DFT results

Crystal & Symmetry & Case & Method & Remark & Result \\
\hline
CsRbC$_{2}$N$_{2}$ & Pmm2 & - & MACE-MPA-0 (machine-learned potential) & - & highest phonon frequency at q = 0 for the cell used in the calculation 2118 1/cm \\
RbFeS$_{2}$ & C2/c & in the unit cell of RbFeSe$_{2}$ & r2SCAN meta-GGA & - & highest phonon frequency at q = 0 for the cell used in the calculation 372.5 1/cm; maximum site-projected spin moment 3.471 μB \\
Ba$_{2}$SrCaO$_{8}$ & Immm & - & SevenNet-0 (machine-learned potential) & - & highest phonon frequency at q = 0 for the cell used in the calculation 905.1 1/cm \\
WMoS4 & Cm & - & rVV10 & - & highest phonon frequency at q = 0 for the cell used in the calculation 430.3 1/cm \\
tetragonal WO$_{3}$ & P4/ncc & under biaxial strain of +1% in the (001) plane & HSE06 hybrid DFT & doubtful & highest phonon frequency at q = 0 for the cell used in the calculation 1105 1/cm; strain energy per atom 1.508 meV atom⁻¹; direction-averaged in-plane stress σ$_{ip}$ (positive for tension) 2.444 GPa \\
1T-PtS2 & P-3m1 & - & rVV10 & - & highest phonon frequency at q = 0 for the cell used in the calculation 335.0 1/cm \\
LiCuIn$_{2}$Te$_{4}$ & I$\bar{4}$ & - & r2SCAN meta-GGA & - & highest phonon frequency at q = 0 for the cell used in the calculation 336.4 1/cm; mixing energy relative to CuInTe$_{2}$ and LiInTe$_{2}$ in the I$\bar{4}$2d structure 6.125 meV atom⁻¹ \\
Pb$_{3}$O$_{4}$ & P2$_{1}$/c & - & rVV10 & - & highest phonon frequency at q = 0 for the cell used in the calculation 554.3 1/cm \\
PdSn$_{2}$ & Fm$\bar{3}$m & - & PET-OMat-S (machine-learned potential) & - & highest phonon frequency at q = 0 for the cell used in the calculation 145.0 1/cm \\
Pt$_{2}$GeO$_{6}$ & C2/m & - & r2SCAN+rVV10 & - & highest phonon frequency at q = 0 for the cell used in the calculation 635.5 1/cm \\
SrCaBr$_{4}$ & P2/m & - & r2SCAN+D3(BJ) & - & highest phonon frequency at q = 0 for the cell used in the calculation 219.6 1/cm \\
PbSn$_{3}$SeS$_{3}$ & Amm2 & - & DFT (PBEsol) & - & highest phonon frequency at q = 0 for the cell used in the calculation 215.0 1/cm \\
CuBO$_{2}$ & C2/c & - & r2SCAN+D3(BJ) & - & highest phonon frequency at q = 0 for the cell used in the calculation 1256 1/cm \\
SiGe & Imm2 & - & r2SCAN meta-GGA & - & highest phonon frequency at q = 0 for the cell used in the calculation 472.1 1/cm \\
ScPt$_{2}$Cd & Fmmm & - & MACE-MPA-0 (machine-learned potential) & - & highest phonon frequency at q = 0 for the cell used in the calculation 244.7 1/cm \\
MgVO2 & C2/m & +2% uniaxial strain along [100] & HSE06 hybrid DFT & - & highest phonon frequency at q = 0 for the cell used in the calculation 567.0 1/cm; maximum site-projected spin moment 2.364 μB; strain energy per atom 3.025 meV atom⁻¹; uniaxial stress (+ tensile, − compressive) 5.023 GPa \\
YScNb$_{2}$O$_{8}$ & I$\bar{4}$ & - & r2SCAN meta-GGA & - & highest phonon frequency at q = 0 for the cell used in the calculation 793.7 1/cm \\
BeCdSe$_{2}$ & C2 & - & DFT (PBEsol) & - & highest phonon frequency at q = 0 for the cell used in the calculation 490.4 1/cm \\
MgCdZnSe$_{3}$ & Imm2 & - & DFT (PBEsol) & - & highest phonon frequency at q = 0 for the cell used in the calculation 305.6 1/cm \\
ScSeCl & P6$_{3}$mc & - & r2SCAN+D3(BJ) & - & highest phonon frequency at q = 0 for the cell used in the calculation 336.2 1/cm \\
YIn$_{3}$O$_{6}$ & R3 & - & HSEsol & - & highest phonon frequency at q = 0 for the cell used in the calculation 626.1 1/cm; mixing energy relative to In$_{2}$O$_{3}$ and Y$_{2}$O$_{3}$ in the R$\bar{3}$c structure 12.39 meV atom⁻¹ \\
zinc-blende GaBi & - & - & optB88-vdW & doubtful: the pseudopotential, basis or grid may have caused an error & highest phonon frequency at q = 0 for the cell used in the calculation 160.0 1/cm \\
Cs3KH4 & Pm-3m & - & rev-vdW-DF2 & - & highest phonon frequency at q = 0 for the cell used in the calculation 553.9 1/cm \\
Mg$_{2}$Al$_{3}$GaO$_{8}$ & R$\bar{3}$m & - & HSE06 hybrid DFT & - & highest phonon frequency at q = 0 for the cell used in the calculation 755.4 1/cm; mixing energy relative to MgAl$_{2}$O$_{4}$ and MgGa$_{2}$O$_{4}$ in the Fd$\bar{3}$m structure 5.558 meV atom⁻¹ \\
BaSiCl$_{4}$F$_{2}$ & I4/mmm & - & DFT (PBEsol) & - & highest phonon frequency at q = 0 for the cell used in the calculation 743.6 1/cm \\
GdFe$_{2}$Si$_{2}$ & I4/mmm & - & PET-OMat-S (machine-learned potential) & - & highest phonon frequency at q = 0 for the cell used in the calculation 408.1 1/cm \\
Si$_{5}$Ge & P3m1 & - & DFT (PBEsol) & - & highest phonon frequency at q = 0 for the cell used in the calculation 497.3 1/cm \\
V$_{2}$FeW & P4/mmm & - & PET-OMat-S (machine-learned potential) & - & highest phonon frequency at q = 0 for the cell used in the calculation 324.3 1/cm; mixing energy relative to VW and VFe in the Pm$\bar{3}$m structure 24.20 meV atom⁻¹ \\
La2TeSeCl2 & Pmm2 & - & rVV10 & - & highest phonon frequency at q = 0 for the cell used in the calculation 207.5 1/cm \\
CsCuPo & P4/nmm & - & PET-MAD-S 1.6 (machine-learned potential) & - & highest phonon frequency at q = 0 for the cell used in the calculation 107.4 1/cm \\
Ga$_{3}$NSb$_{2}$ & Cm & - & DFT (PBEsol) & - & highest phonon frequency at q = 0 for the cell used in the calculation 581.5 1/cm \\
Zr$_{3}$TiS$_{8}$ & P1 & - & PET-OMAD-S (machine-learned potential) & - & highest phonon frequency at q = 0 for the cell used in the calculation 390.3 1/cm; mixing energy relative to TiS$_{2}$ and ZrS$_{2}$ in the P21/c structure 11.98 meV atom⁻¹ \\